We ran r2SCAN shifted to the HSE06 gap on K2Ga2As2O7 [P-3m1, #164] and found that its photon energy hν at the 1 per micron onset of direct absorption is 5.60 eV, its calculated onset–gap separation (E_onset − E_gap) is 0.11 eV, its photon energy hν at the 10 per micron onset of direct absorption is 5.65 eV, its linear absorption coefficient (direct transitions, 589 nm) is 0.00 per μm and its η_max of an ideal 0.5 μm thick solar cell (direct transitions only) is 0.0 %.

When SrAlCmO4 [I4mm, #107] is calculated with r2SCAN shifted to the HSE06 gap, the photon energy hν at the 1 per micron onset of direct absorption is 5.09 eV, the calculated onset–gap separation (E_onset − E_gap) is 0.29 eV, the photon energy hν at the 10 per micron onset of direct absorption is 5.59 eV, the linear absorption coefficient (direct transitions, 589 nm) is 0.00 per μm and the η_max of an ideal 0.5 μm thick solar cell (direct transitions only) is 0.0 %.